Simulation summary

According to DD-r2SCANH with spin-orbit coupling, BaYO(BO3) (P-6m2) has a computed band gap of 6.99 eV.

At the HSE06 level, TiMoNi2B2 (P21/m, monoclinic) shows a computed band gap of 0.00 eV.

According to HSE06, SiNF (P213, cubic) has a computed band gap of 5.31 eV.

At the HSE06 level, LiYHfO4 (I-4m2) shows a computed band gap of 5.35 eV.

According to HSE06, Cs2Ca(O2)2 (I41/amd, tetragonal) has a computed band gap of 2.58 eV.

At the r2SCAN+rVV10 level, RbCuSb2Te4 (P21/m) shows a computed band gap of 0.54 eV.

At the r2SCAN level, AgBiNi2O5 (Pmc21, orthorhombic) shows a computed band gap of 0.00 eV.

At the HSE06 level, Y3RhTe4 (Cc) shows a computed band gap of 1.05 eV.